bare Ge(100)-p(2×2), buckled-dimer reconstruction, reaction TiCl3* → TiCl2* + Cl* (further dissociation; following TiCl4 → TiCl3* + Cl*; the grafted Ti is bonded to two Ge of the surface), 1.28 nm² surface cell | r2SCAN+rVV10 (remark: a state may be no true minimum) | length of the new Cl-Ge bond in the product: 2.18 Å